First-principles data

[PBEsol] Hf2TiSiO8 (I-4m2, tetragonal): ΔE_f = -3.21 eV per atom